First-principles data

V_Ga + H near the interface of an amorphous SiO2 film on amorphous InGaZnO4, distance from interface 1 into the amorphous InGaZnO4: 2.6 Å by r2SCAN (remark: one site in one model; the defect moves or rebonds away from this site; includes a wider rearrangement of the stack; not checked against measurements) => E_bind of H (isolated-atom reference, positive = stable against loss of the atom), same charge +2 with and without the atom 5.26 eV, binding energy Eb referenced to an isolated H atom, positive for a bound state, for the Fermi level at the valence band maximum of amorphous InGaZnO4 5.26 eV
perovskite NdLuO3, stress-free, space group Pnma, pseudocubic axes a ≤ b ≤ c, single domain at 0 K and fixed strain by PBEsol => lowest principal value of the static dielectric constant κ 21.5, intermediate principal static dielectric constant 24.7, largest principal static dielectric constant 29.0
single strontium adatom on suspended monolayer NbS2 (1H polytype) without defects by rev-vdW-DF2 (remark: the same calculation in r2SCAN+rVV10 missed its lab check) => binding strength at the deepest site, measured from the isolated atom (positive if bound) 5.11 eV, penetration transition-state energy vs. free atom 1.01 eV, E_f at the lowest-energy site (μ_Sr = bulk Sr) -3.53 eV, energy of the penetration transition state referenced to bulk Sr 2.60 eV
Ge–O bond cleavage in Ge(OH)3-OGe(OH)3 (a cluster model of GeO2) by HCl in aqueous solution, 3 additional explicit water molecules, 1 M preassociated etchant, associative pathway by ωB97M-V/C-PCM//B3LYP-D4 (remark: this method missed its lab check; in ωB97M-V/SMD it lies below a neighboring minimum, so is no barrier from that side) => Gibbs free energy of the first transition state (Ge-Cl bond formation) relative to the separated reactants at 25 °C 14.2 kJ/mol, ΔG‡(TS2, H transfer) measured from the separated reactants at 25 °C 3.6 kJ/mol
non-crystalline In–Ga–Zn oxide with [In]:[Ga]:[Zn] = 4:1:1, In atom (bonded to 6 O at 2.07 to 2.35 Å), non-defective cell, melt-quench realization 4 by r2SCAN (remark: such values missed their lab check, which had only other elements; a learned potential made the glass; the sign means little, as η is near 1) => ¹¹⁵In C_Q 239 MHz, EFG asymmetry parameter η 0.92
amorphous Si3N4 surface with 4.3 NH2 nm⁻² and 4.3 NH nm⁻², reaction N-H* + HfCp(OMe)3 → N-Hf(C5H5)(OMe)2* + MeOH (HfCp(OMe)3 = (cyclopentadienyl)trimethoxohafnium), simulation cell cross-section 1.16 nm² by r2SCAN+rVV10 (remark: its edge-sharing tetrahedra may be unusually reactive; one patch of a glass that a learned potential made; the slab has a lower form) => newly formed Hf-N bond length in the product 2.08 Å
second transition state (TS2) in the mechanism by which HCl cleaves the In–P bond of In(OH)2(H2O)-PH2 (a cluster representing InP) in water, 3 further explicit waters, etchant at 1 mol/L, its parts already together, a path on which the metal first binds the new group; at this point: H transfer by ωB97M-V/SMD//B3LYP-D4 => WBI(In–P_leaving) 0.71, intrinsic atomic orbital (IAO) charge on the In center 1.31 e, leaving-phosphorus IAO charge -0.02 e
InGaZnO4 in the amorphous state, In atom (bonded to 7 O; 3.76 Å from the defect) at an O vacancy (charge 0; the missing O was bonded to 1 In, 1 Ga and 2 Zn; nearest metals Ga at 1.5 Å, Zn at 1.7 Å, In at 2.3 Å, Zn at 2.6 Å and Zn at 3.3 Å) by r2SCAN (remark: not checked against measurements; a learned potential made the glass; with the core hole its sign may differ) => In 1s binding energy shift without final-state effects, relative to the In average in the defect-free film 0.02 eV, In 1s binding energy shift in the initial-state approximation, relative to the same atom without the defect 0.01 eV
hydrogen-passivated Si(100)-2×1 surface with one H bonded to each dimer Si atom, reaction Si-H* + SiH4 → Si-SiH3* + H2 (ligand exchange on a hydrogen-ended surface), slab area 1.18 nm² per cell by r2SCAN+rVV10 (remark: its k-points omit Γ, so the gap may be too wide) => lowest unoccupied eigenvalue of the final-state slab (E_vac = 0, any gas-phase product removed) -3.57 eV
an N vacancy near the interface of pseudomorphic Al0.25Ga0.75N on GaN(0001), 4.1 Å into the Al0.25Ga0.75N from interface 2, the N face, (000-1), of GaN against Al0.25Ga0.75N, at a site bonded to 1 Al + 3 Ga, Fermi level at the VBM of GaN, against N2 molecules by HSE06 (remark: one site in one model; not checked against measurements) => E_f (q = +3) 0.70 eV, E_f (q = +2) 1.16 eV, E_f (q = +1) 1.53 eV, E_f (q = 0) 4.62 eV, E_f (q = -1) 7.88 eV
La-doped, O-deficient anatase TiO2 (4 La_Ti + 2 V_O in 8 f.u.), most stable of the configurations tested, unstressed P21/c structure, axes as in ideal anatase with a ≤ b by PBEsol (remark: the same calculation in r2SCAN+rVV10 missed its lab check; the anatase cell is probably only metastable; the anatase cell is partly reconstructed) => frequency of the soft mode polarized along a 189 cm^-1, polar soft-mode frequency ωSM along b 66 cm^-1, soft-mode frequency ωs in the c direction 217 cm^-1, relative contribution of the soft mode to the lattice dielectric constant along a 0.22, fraction of the b-axis ionic permittivity due to the soft mode 0.15, relative contribution of the soft mode to the lattice dielectric constant along c 0.27
non-crystalline In–Ga–Zn oxide with [In]:[Ga]:[Zn] = 1:3:2, O atom (neighbours Zn at 1.93 Å (which has 4 O), Zn at 1.98 Å (4 O), Zn at 1.99 Å (4 O), Zn at 2.00 Å (4 O)), non-defective cell, melt-quench realization 7 by r2SCAN (remark: not checked against measurements; a learned potential made the glass) => O 1s binding energy shift without final-state effects, relative to the O average in the defect-free film -0.27 eV
first transition state in the aqueous cleavage of the Si-Si bond of SiH(SiH3)(OH)-SiH3 (a cluster model of silicon) by acid hydrolysis with H3O⁺, 3 further explicit waters, etchant at 1 mol/L, associative path; at this point: Si-O forms and H transfer by B3LYP-D4/C-PCM => Si–Si(leaving group) distance 2.349 Å, absolute value of the imaginary frequency 521 cm^-1, Si···O distance for the bond being formed 2.409 Å, angle between the forming bond and the leaving-group bond 83 °
monoclinic hafnium oxide, nearest-neighbor F_{O}–Si_{Hf} pair, charge +1, on the O site with 3 Hf at 2.04 to 2.14 Å, atom: Hf with 6 O at 2.03 to 2.22 Å and 1 F at 2.12 Å, 2.1 Å from the defect by r2SCAN => Hf Bader charge q (ground state) 2.67 e, change in Hf Bader charge relative to the perfect crystal 0.02 e
HF-induced Si–C bond scission in SiF3–CH3 (low-k OSG cluster model) in water, 3 additional explicit water molecules, 1 M etchant, associative mechanism by DLPNO-CCSD(T)/CBS//B3LYP-D4 plus ωB97M-V/SMD solvation (remark: this method missed its lab check; the change with temperature is unreliable) => log10 of the Eyring rate constant per bond (s⁻¹) at 80 °C and 1 M etchant -10.8
(Zn, Ti)-codoped AlN in the rocksalt structure (4.17% and 4.17% of cation sites, respectively), no applied stress, one SQS realization with cell contents Al44Zn2Ti2N48 by PBEsol (remark: not checked against measurements) => a lattice parameter 4.068 Å
B2H6 → BH3 + BH3 (gas phase) by B2GP-PLYP-D3(BJ)//ωB97X-D3(BJ) (remark: not checked against measurements) => bond dissociation energy D_0 1.52 eV
gaseous WOCl4(OH2), name: aquatetrachlorooxotungsten by ωB97M-V//ωB97X-D3(BJ) => W 5d contribution to the orbital occupied by the extra electron at the optimized anion geometry 68 %, Cl 3p contribution to the orbital occupied by the extra electron at the optimized anion geometry 29 %, root-mean-square (RMS) radius of the orbital occupied by the extra electron in the geometry-optimized anion 1.7 Å
(benzene)(1,3-cyclohexadiene)ruthenium adsorbed on TiN(111), with a full layer of O in the places of the next N, not dissociated, surface concentration 1.08E14 cm-2 by r2SCAN+rVV10 (remark: an idealized termination; a bond of the surface opens) => shortest bond from adsorbate Ru to surface Ti 2.79 Å, shortest bond from adsorbate C to surface Ti 2.69 Å, largest change in Ru-C bond length on adsorption 0.117 Å, largest change in carbon-carbon bond length on adsorption -0.017 Å
isolated AlN(10-10) slab of 6 cation planes built from the P6_3mc wurtzite phase, under +2% biaxial strain, clean surfaces by r2SCAN+rVV10 (remark: not checked against measurements) => E_surf (mean of both faces, relative to the equally strained crystal) 2.35 J m-2, energy relative to the bulk wurtzite (P63mc) phase without strain 412.9 meV per cation, energy of the equally strained crystal that it was cut from relative to the bulk wurtzite (P63mc) phase without strain 21.7 meV per cation, absolute electrostatic potential energy difference between the vacuum regions on either side of the slab 0.00 eV
electron-impact ion-pair formation from gas-phase SbOF giving SbO⁺ and F⁻ by B2GP-PLYP-D3(BJ)//ωB97X-D3(BJ) (remark: not checked against measurements) => thermodynamic threshold (T = 0 K) 9.23 eV
4H-silicon carbide, Tc_{Si}, quasi-cubic Si site, spin moment 2 μB in charge state +1 and 1 μB in charge state 0 by HSE06 (remark: such values missed their lab check) => Franck–Condon relaxation energy in charge state +1 after a vertical transition from charge state 0 0.26 eV, electron–phonon coupling strength (Huang–Rhys factor) in charge state +1, from the geometry of charge state 0 4.1, effective phonon energy at charge +1, +1/0 configuration coordinate 51 meV, Franck–Condon relaxation energy in charge state 0 after a vertical transition from charge state +1 0.25 eV, electron–phonon coupling strength (Huang–Rhys factor) in charge state 0, from the geometry of charge state +1 4.0, effective phonon energy at charge 0, +1/0 configuration coordinate 50 meV
hydroxylated rutile SnO2(110), with 4.7 terminal OH and 4.7 bridging OH per nm², after adsorbing 4.7 HCl per nm², 1.29 nm^2 surface supercell by r2SCAN+rVV10 (remark: sensitive to the slab's thickness) => mean Bader charge of added H bonded to 1 O 0.62 e, d_H-O (avg.), added H bound to 1 O 0.979 Å
non-crystalline In–Ga–Zn oxide with [In]:[Ga]:[Zn] = 1:1:4, Zn atom (bonded to 3 O; to 4 O without the defect; 1.73 Å from the defect) at an O vacancy (charge 0; the missing O was bonded to 1 Ga and 2 Zn; nearest metals Ga at 1.5 Å, Zn at 1.7 Å, Zn at 1.7 Å, Zn at 3.4 Å and Zn at 3.4 Å) by r2SCAN (remark: not checked against measurements; a learned potential made the glass; with the core hole its sign may differ) => Zn 1s binding energy shift without final-state effects, relative to the Zn average in the defect-free film 0.89 eV, Zn 1s binding energy shift in the initial-state approximation, relative to the same atom without the defect 1.08 eV